Within LAK on r2SCAN geometries, a Zn atom (bonded to 6 O; 3.18 Å from the defect) at interstitial H (charge -1; as H on metal; nearest metals Ga at 1.7 Å, Zn at 1.7 Å, Zn at 2.8 Å, Ga at 3.1 Å and Zn at 3.2 Å) in a-InGaZnO4 (remark: such values missed their lab check; a learned potential made the glass; usually not the lowest form at this charge) is found to have a quadrupole coupling C_Q of ⁶⁷Zn of 16.3 MHz.